Within r2SCAN, a Ga atom (bonded to 4 O; 2.80 Å from the defect) at interstitial H (charge -1; as a hydroxyl; nearest metals In at 2.6 Å, In at 2.6 Å, In at 2.7 Å, Ga at 2.8 Å and In at 2.8 Å) in amorphous In-Ga-Zn-O (In:Ga:Zn = 2:2:1) (remark: not checked against measurements; a learned potential made the glass; it may ionize in a larger cell; metals trap two of the electrons, and in HSE06 such forms are almost never as stable as charge +1; without the cell's charged background, about 0.2 eV higher per unit of positive charge; with the core hole its sign may differ) is found to have an initial-state ΔBE(Ga 1s) vs. the Ga mean in the defect-free film of 0.29 eV and a change in the atom's initial-state Ga 1s binding energy on introducing the defect of -0.17 eV.
Within binary-encounter-Bethe (BEB) theory on Hartree-Fock orbitals with an ωB97M-V threshold, gaseous TaMeCl4 (name: tetrachloro(methyl)tantalum) (remark: not checked against measurements; Hartree-Fock's electronic state may differ from DFT's) is found to have a peak electron-impact total ionization cross section (TICS) of 18.4 Å² and a position of the maximum in the electron ionisation cross-section of 73 eV.
Within r2SCAN, an As dangling bond, one As, one Ga and one In backbond, near the Al2O3/In0.5Ga0.5As(001) interface with As-terminated In0.5Ga0.5As (1.3 Å into the In0.5Ga0.5As from interface 1, the upper As-terminated (001) face of In0.5Ga0.5As against Al2O3, total charge 0, reaction: As-H + H′2 → As-H′ + HH′) (remark: one path at one site in one model; only H's modes are counted; not checked against measurements) is found to have a ZPE correction to Ea,fwd with ordinary hydrogen (protium) of -0.103 eV, a ΔE_ZPE‡ (forward, D) of -0.073 eV, a zero-point energy correction to the reverse barrier for hydrogen of -0.063 eV, a ZPE(transition state) − ZPE(final state) for deuterium of -0.044 eV, a zero-point vibrational energy (ZPVE) correction to the energy of reaction, with H of -0.040 eV and a ΔZPE of reaction for D of -0.028 eV.
A C atom (bonded to 3 H and C; one of 4 alike) of intact adsorbed Hf(NEtMe)4 on clean monoclinic HfO2(-111) surface (adsorbate coverage of 0.76 per nm²) was studied in r²SCAN ΔSCF on r²SCAN+rVV10 geometries (remark: not checked against measurements), where its C 1s binding energy shift relative to C bonded to 3 H and one C in gas-phase Hf(NEtMe)4 equals -0.20 eV, its initial-state part of the C 1s shift (relative to C bonded to 3 H and C in gaseous Hf(NEtMe)4) equals 0.63 eV and its final-state (screening) part of the C 1s shift (relative to C bonded to 3 H and C in gaseous Hf(NEtMe)4) equals -0.83 eV.
Within HSE06, strontium digallide [P6/mmm] (r2SCAN lattice parameters and atomic positions) is found to have a ρλ along the a axis at constant λ of 17.5 ×10⁻¹⁶ Ω m², a ρλ along the c axis at constant λ of 39.3 ×10⁻¹⁶ Ω m² and a resistivity scaling figure of merit ρλ (constant-λ approximation, from orientation-averaged σ) of 21.4 ×10⁻¹⁶ Ω m².
Within r2SCAN, silicon carbide [P6_3mc] (4H phase, stretched in the [0001] direction, transverse and shear stresses relaxed) is found to have a ρv² of the slowest elastic wave at 12.5% elongation of 110.3 GPa.
Within RPBE-D3//r²SCAN+rVV10, PhEt adsorbed on α-cristobalite SiO2(101) with 4.9 single silanols per nm² (molecular adsorbate, areal density 0.61 nm⁻²) (remark: the same calculation in r2SCAN+rVV10 missed its lab check) is found to have a ΔE_ads (negative means binding) of -0.65 eV.
a 3-atom Mo cluster on Si(100)-(2×1):H with one H on each dimer atom (lowest-energy isomer located, incl. any surface reaction) was studied in r²SCAN+rVV10 (remark: this method missed its lab check; an atom lies within the surface; includes the cost of raising sunken adatoms to the surface; it reacts with the surface, and a lower structure may well be missing), where its per-atom dissociation energy of the supported cluster into isolated adatoms equals 1.12 eV.
Within RPBE//r²SCAN+rVV10, the reaction Al* + 3 F* + H2(g) → Al vacancy + AlHF2(g) + HF(g) at a top Al atom (originally bonded to 5 F) on α-AlF3(01-12) at its fivefold site (1.92 nm² cell) (remark: r2SCAN+rVV10 missed its lab check on which materials etch) is found to have an overall reaction energy per atom removed of 4.66 eV.
an isolated system of one neutral nitrogen atom and one neutral iridium atom (lowest state found, head-on (180° c.m. scattering), c.m. energies) was studied in scalar-relativistic r²SCAN (remark: not checked against measurements), where its r_min(E = 300 eV) equals 0.666 Å, its r_min(E = 1000 eV) equals 0.4667 Å and its r_min(E = 3000 eV) equals 0.3146 Å.
Cl substituting for W at the tetragonal WSi2(110)/Ti-terminated TiN(111) coincidence interface (solute at the most compressed of the W sites, 0.71 nm² of interface per solute, matching 4:9 surface unit cells, rotated 0.2°, TiN at 1.2% and 0.4% strain) was studied in r2SCAN (remark: not checked against measurements; an idealized interface, with no sites tried inside the TiN), where its energy change on moving the solute from a substitutional site in bulk WSi2 to the segregation site equals -0.42 eV.
The reaction CoCp2 → C10H9Co* + H* (by C-H scission; CoCp2 = bis(cyclopentadienyl)cobalt) on bare copper(111) (lateral cell area 0.88 nm², under 10 Pa of gas) was studied in transition-state theory on r²SCAN+rVV10 (remark: this method missed its lab check on sticking probabilities), where its Arrhenius parameter Ea for the rate constant from the adsorbed state at 250 °C equals 0.86 eV, its log10(ν / s⁻¹) of the reaction out of the adsorbed state at 250 °C equals 11.8, its log10 k_fwd (k_fwd in s⁻¹, adsorbed reactant) at 250 °C equals 3.5, its lg(k_rev/s⁻¹), T = 250 °C equals 4.0 and its log10 of the reactive uptake coefficient at 250 °C equals -3.7.
Within HSE06 ΔSCF on r²SCAN+rVV10 geometries, a Cl atom (bonded to Ti, and to Al of the surface; Cl-Ti 2.37 Å, Cl-surface Al 2.51 Å) of intact adsorbed TiCl4 on amorphous Al2O3 with 7.2 F per nm² (coverage 0.90 per nm²) (remark: not checked against measurements; one small patch, and a learned potential made the glass; the surface is metastable, as it has a lower form; partly dissociated, with a bond stretched by over 18%; a bond of the surface opens) is found to have an EB(Cl 2p3/2) − EB(Cl 2p3/2, Cl bonded to Ti in TiCl4 gas) of -0.92 eV.
The germanium-nitrogen pair (Ge_In–N_O) in bixbyite indium(III) oxide (charge +3, spin 1/2, on the In site with 6 O at a mean 2.19 Å, about C1 symmetry, nucleus: N with 1 O at 1.35 Å and 1 Ge at 1.87 Å, part of the defect and with the most spin) was studied in HSE06, where its a_iso(¹⁴N) equals 30.6 MHz, its axial part b of the ¹⁴N hyperfine interaction (A∥ = a_iso + 2b) equals 36.2 MHz, its net unpaired spin inside the atomic Voronoi polyhedron equals 0.705 electrons, its s-orbital spin population in the atom's PAW sphere equals 0.019 electrons and its p-orbital spin population in the atom's PAW sphere equals 0.465 electrons.
Within r²SCAN+rVV10, an unsupported orthorhombic TiO2(001) film (α-PbO2 type, Pbcn, 6 cation layers) (Miller indices referred to a 4.5 × 5.5 × 4.9 Å cell, clean surface) (remark: this method missed its lab check) is found to have a (d_1,2 − d_bulk)/d_bulk for cation planes numbered from the surface (mean over both sides of the slab) of -3.2 %, a (d_2,3 − d_bulk)/d_bulk for cation planes numbered from the surface (mean over both sides of the slab) of 2.5 % and a (d_3,4 − d_bulk)/d_bulk for cation planes numbered from the surface (mean over both sides of the slab) of -1.6 %.
the aqueous equilibrium [CoCl5(H2O)]²⁻ ⇌ [CoCl5(OH)]³⁻ + H⁺ was studied in ωB97M-V/C-PCM//B3LYP-D4 with no outer waters and a literature proton hydration energy (remark: the same calculation in ωB97M-V/SMD missed its lab check; a closed shell was kept, though an open one is lower; a species may have a lower form), where its pKa (25 °C) equals 13.5.